DFT results

According to r2SCAN with independent particles and HSE06's gap, at 420 nm, Ba2Mg(BO3)2 (R-3m) (gap: HSE06, wavelength: 420, thickness: 500) has an index of refraction at λ = 420 nm (if hν is below the direct bandgap) of 1.822 and a birefringence at 420 nm (if below the direct band gap) of 0.093.
According to r2SCAN with independent particles and HSE06's gap, at 420 nm, Ba3Ta2O8 (R-3m) (gap: HSE06, wavelength: 420, thickness: 500) has an index of refraction at λ = 420 nm (if hν is below the direct bandgap) of 1.938 and a birefringence at 420 nm (if below the direct band gap) of 0.021.